## AlNi₂ (Cmc2₁)
r2SCAN meta-GGA results
lattice parameter a: 2.582 Å
cell length b: 8.118 Å
lattice parameter c: 6.660 Å
density: 6.870 g/cm³
average nearest-neighbor distance ⟨dNN⟩: 2.439 Å

## AgCuInSe₄Tl (I4̄)
r2SCAN meta-GGA results
lattice parameter a: 6.029 Å
lattice parameter c: 11.80 Å
density: 6.243 g/cm³
average nearest-neighbor distance ⟨dNN⟩: 2.501 Å

## wurtzite aluminium arsenide
r2SCAN meta-GGA results
lattice parameter a: 4.005 Å
lattice parameter c: 6.589 Å
density: 3.697 g/cm³
average nearest-neighbor distance ⟨dNN⟩: 2.456 Å
average distance from As to its 4 nearest neighbors: 2.459 Å
measured: AlAs (zincblende, F-43m): density = 3.74 g/cm³ (300 K)

## AgAsIn₂S₂ (I4̄m2), at 2 GPa
HSE06 hybrid DFT results
lattice parameter a: 4.130 Å
lattice parameter c: 17.73 Å
density: 5.232 g/cm³
average nearest-neighbor distance ⟨dNN⟩: 2.517 Å
shortest S–neighbor distance in the first coordination shell: 2.494 Å
longest S bond length in the first coordination shell: 2.543 Å

## ordered Sn₀.₂₅Si₀.₇₅ (Cmcm), -1.5% isotropic strain within the (100) plane
DFT (PBEsol) results
lattice parameter a: 8.265 Å
cell length b: 11.35 Å
lattice parameter c: 3.865 Å
density: 3.718 g/cm³
average nearest-neighbor distance ⟨dNN⟩: 2.411 Å
shortest Si–neighbor distance in the first coordination shell: 2.354 Å

## ordered CsK₀.₅Rb₀.₅PtC₂ (Cm), -2% isotropic strain within the (010) plane
HSE06 hybrid DFT results
lattice parameter a: 13.89 Å
cell length b: 5.623 Å
lattice parameter c: 9.397 Å
density: 5.090 g/cm³
average nearest-neighbor distance ⟨dNN⟩: 2.163 Å
shortest Rb–neighbor distance in the first coordination shell: 3.258 Å

## niobium indium carbide (R3m)
r2SCAN meta-GGA results
lattice parameter a: 3.163 Å
lattice parameter c: 21.85 Å
density: 8.228 g/cm³
average nearest-neighbor distance ⟨dNN⟩: 2.400 Å
average distance from In to its 12 nearest neighbors: 3.103 Å
measured: Nb2InC (P63/mmc): density = 8.3 g/cm³

## bismuth vanadium tetraoxide (C2)
r2SCAN meta-GGA results
lattice parameter a: 7.733 Å
cell length b: 5.484 Å
lattice parameter c: 5.263 Å
density: 5.803 g/cm³
average nearest-neighbor distance ⟨dNN⟩: 1.781 Å
average distance from Bi to its 4 nearest neighbors: 2.237 Å
measured: BiVO4 (pucherite, Pbcn): density = 6.57 g/cm³ (calculated from X-ray cell)

## NbP₃VW (R3)
r2SCAN meta-GGA results
lattice parameter a: 5.615 Å
lattice parameter c: 9.626 Å
density: 7.972 g/cm³
average nearest-neighbor distance ⟨dNN⟩: 2.446 Å
average distance from W to its 6 nearest neighbors: 2.467 Å

## Al₃PdZr₂ (R3̄m), uniaxial strain ∥ [11̄00]: -1.5%
r2SCAN meta-GGA results
lattice parameter a: 5.289 Å
lattice parameter c: 12.66 Å
density: 5.953 g/cm³
average nearest-neighbor distance ⟨dNN⟩: 2.752 Å
shortest Al–neighbor distance in the first coordination shell: 2.601 Å
longest Al bond length in the first coordination shell: 2.680 Å

## GeHgS (P3m1), -1.2% isotropic strain within the (0001) plane
r2SCAN+rVV10 results
lattice parameter a: 3.397 Å
lattice parameter c: 7.413 Å
density: 6.843 g/cm³
average nearest-neighbor distance ⟨dNN⟩: 2.726 Å
shortest Ge–neighbor distance in the first coordination shell: 2.390 Å
longest Ge bond length in the first coordination shell: 2.390 Å

## F₆GaInMn (P312), +1.5% isotropic strain within the (0001) plane
HSE06 hybrid DFT results
lattice parameter a: 5.545 Å
density: 3.761 g/cm³
longest F bond length in the first coordination shell: 2.146 Å
strain component in the direction normal to (0001): -1.767 %